First-principles data

We ran r2SCAN+rVV10 on a free-standing Hf0.5Zr0.5O2 slab (parent phase: polar orthorhombic Pca21, orientation: (011), cation layers: 8) (c as the polar axis, Hf layers alternating with Zr layers, 37 Å² surface cell with 3 H2O added to each side and 1 H⁺ removed from the positive side and placed on the negative side) (remark: not checked against measurements) and found that its percent change in the distance between cation planes 1 and 2 with respect to the bulk (counting from the positively polarized surface) is -8.7 %, its percent change in the distance between cation planes 2 and 3 with respect to the bulk (counting from the positively polarized surface) is 2.1 %, its percent change in the distance between cation planes 3 and 4 with respect to the bulk (counting from the positively polarized surface) is -1.5 %, its percent change in the distance between cation planes 4 and 5 with respect to the bulk (counting from the positively polarized surface) is 0.6 %, its percent change in the distance between cation planes 5 and 6 with respect to the bulk (counting from the positively polarized surface) is -0.4 % and its percent change in the distance between cation planes 6 and 7 with respect to the bulk (counting from the positively polarized surface) is 1.1 %.
When a free-standing ZrO2 slab (parent phase: polar orthorhombic Pca21, orientation: (001), cation layers: 6) (polar axis ∥ c, H2O coverage of 1 per 27 Å² cell on each face, face signs from as-cut P) is calculated with r2SCAN+rVV10 (remark: not checked against measurements; the film left that phase as it relaxed, and what it became depends on the search), the percent change in the distance between cation planes 1 and 2 with respect to the bulk (counting from the positively polarized surface) is 3.7 %.